Calculated properties

1. Bi/Pt(100), single adatom at a close-packed step: transition-state theory on r²SCAN+rVV10 (remark: this method missed its lab check on barriers; the program warned about an electronic state) Γ$_{edge}$ per path for hops along the step foot at 25 °C 3100 s⁻¹, Γ$_{edge}$ per path for hops along the step foot at 100 °C 180000 s⁻¹, Γ$_{edge}$ per path for hops along the step foot at 250 °C 1.9e+07 s⁻¹, Γ$_{edge}$ per path for hops along the step foot at 400 °C 2.6e+08 s⁻¹
2. one W adatom at the A step of Mg(0001), the step with a square microfacet: transition-state theory on PBEsol with r²SCAN+rVV10's prefactor (remark: the same calculation in r2SCAN+rVV10 missed its lab check on barriers; the adatom is metastable, as it's lower once it enters or rearranges the surface) Γ$_{edge}$ per path for hops along the step foot at 25 °C 33000 s⁻¹, Γ$_{edge}$ per path for hops along the step foot at 100 °C 1.2e+06 s⁻¹, Γ$_{edge}$ per path for hops along the step foot at 250 °C 7.3e+07 s⁻¹, Γ$_{edge}$ per path for hops along the step foot at 400 °C 7.1e+08 s⁻¹
3. Fe/W(110), single adatom at a close-packed step: transition-state theory on r²SCAN+rVV10 (remark: this method missed its lab check on barriers; the slab's magnetism may be an artefact) Γ$_{edge}$ per path for hops along the step foot at 25 °C 390 s⁻¹, Γ$_{edge}$ per path for hops along the step foot at 100 °C 38000 s⁻¹, Γ$_{edge}$ per path for hops along the step foot at 250 °C 7.2e+06 s⁻¹, Γ$_{edge}$ per path for hops along the step foot at 400 °C 1.3e+08 s⁻¹
4. a single Nb adatom at an A step (with a square microfacet) of Cu(111): transition-state theory on PBEsol with r²SCAN+rVV10's prefactor (remark: the same calculation in r2SCAN+rVV10 missed its lab check on barriers; the adatom is metastable, as it's lower once it enters or rearranges the surface) Γ$_{edge}$ per path for hops along the step foot at 25 °C 2.6e+07 s⁻¹, Γ$_{edge}$ per path for hops along the step foot at 100 °C 2.6e+08 s⁻¹, Γ$_{edge}$ per path for hops along the step foot at 250 °C 3.7e+09 s⁻¹, Γ$_{edge}$ per path for hops along the step foot at 400 °C 1.6e+10 s⁻¹